First-principles data

1. KLi2Sb (No. 59): r2SCAN+rVV10 formation energy per atom -0.69 eV/atom
2. Ga4SbAs3 (No. 215): DFT (r2SCAN) formation energy per atom -0.37 eV/atom